DFT results

With PBE, we obtain for β-Si3N4 [P63/m] (-2% uniaxial strain along [1-100]) a CBM effective mass of 0.50 m0. In the lab, Si3N4 (amorphous) shows an electron mass of 0.5 m_e (film, approximate value).
Calculations on a sheet of PbSe with PBEsol yield a mean nearest-neighbour (NN) spacing of 2.794 Å, an out-of-plane distance between the outermost atoms of 2.843 Å, an a-axis lattice constant of 4.327 Å and a mean distance between the lead site and the 5 closest atoms of 3.007 Å.
With r2SCAN+rVV10, we obtain for Pt2Si [No. 62] a computed bandgap of 0.0 eV.
Calculations on Br6Cs2NaSc [No. 225] (on the lattice of Cs2NaScI6) with HSE06 yield a computed direct gap E_g,dir of 4.636 eV.
Calculations on TiVO4 [I-4m2] (+2% biaxial strain in the (110) plane, other dimensions held) with PBEsol yield a mean density of states in a window of roughly ±0.2 eV centred on E_F of 0.550 states/eV per atom, a spin polarization around the Fermi energy of 92.95 %, a highest spin magnetic moment among all atomic sites of 0.774 Bohr magnetons, a total energy per atom referenced to zero strain of 9.992 meV/atom and a mean in-plane stress (negative in compression) of 7.184 GPa.
Calculations on TiGeSi2N4O2 [P1] (-1% uniaxial strain along [010]) with PBEsol yield a V/N of 14 Å^3/atom.
With PBEsol, we obtain for GeSiTaZr [No. 47] (at 12 GPa) a mean density of states in a window of roughly ±0.2 eV centred on E_F of 0.428 states/eV per atom.
Calculations on N2TiZr [No. 123] (at 1.5 GPa) with PET-OMAD-S (machine-learned potential) yield a V/N of 11 Å^3/atom.
With PBE, we obtain for F3In [No. 221] (on the lattice of ScF3) (remark: doubtful) a softest optical mode frequency at q = 0 (negative if unstable) of 13.64 cm^-1.
Calculations on Ba2O9SrTi3 [No. 38] (-1% biaxial strain in the (001) plane) with PBE yield a CBM effective mass of 0.61 m0.
Calculations on RhRu11 [No. 25] with SevenNet-l3i5 (machine-learned potential) yield a Hill shear modulus of 81.03 GPa, a Hill-averaged Young's modulus of 223.1 GPa, a ν (Hill average) of 0.377, a longitudinal wave velocity of the polycrystalline aggregate of 5.826 km s⁻¹, a v_t (polycrystal) of 2.592 km s⁻¹ and a Θ_D (elastic) of 361.8 K.
With PET-OMAD-S (machine-learned potential), we obtain for HfSiTi [No. 194] (-1.2% biaxial strain in the (0001) plane) a V/N of 16 Å^3/atom.
Calculations on F6LiPt [No. 148] (+1% uniaxial strain along [0001]) with PBE yield a V/N of 13 Å^3/atom.
Calculations on AlAsIn2Sb2 [No. 44] (-3% biaxial strain in the (001) plane) with PBE yield a V/N of 31 Å^3/atom.
With r²SCAN, we obtain for Li2ZnSnS4 [I-42m] (-1.5% uniaxial strain along [100]) a total energy per atom referenced to zero strain of 0.434 meV/atom and a uniaxial normal stress (compression negative) of -0.401 GPa.
Calculations on AuClInSb [No. 160] (at 1.5 GPa) with PBE yield a computed bandgap of 0.0 eV.
With PBEsol, we obtain for Cu3Mn [Pmmm] (+3% biaxial strain in the (001) plane, other dimensions held) a mean nearest-neighbour (NN) spacing of 2.537 Å, a distance from manganese to the closest atom in its first coordination shell of 2.557 Å and a maximum first-shell Mn–neighbour separation r_max of 2.633 Å.
With PBE0+D3(BJ), we obtain for CaO6SrZr2 [No. 25] a computed direct gap E_g,dir of 5.974 eV.
With PBE, we obtain for Fe3GeNb3Si5 [No. 71] a V/N of 13 Å^3/atom.
Calculations on B3P3Pd [No. 38] with PBE yield a formation energy from the elements of 0.1 eV/atom.
Calculations on CCrNTi [No. 123] with LDA (remark: not the ground state) yield a net magnetization of 0.3 μ_B/atom.
With PET-OMAD-S (machine-learned potential), we obtain for AuPd [No. 166] (-0.5% biaxial strain in the (0001) plane) a total energy per atom referenced to zero strain of 0.614 meV/atom and a mean in-plane stress (negative in compression) of -1.269 GPa.
With PBEsol, we obtain for S4SeZn5 [No. 160] (+1% uniaxial strain along [0001]) an average transverse strain of -0.247 %.
With GW (G0W0 from LDA), we obtain for antifluorite K2Se [No. 225] a computed bandgap of 3.6 eV.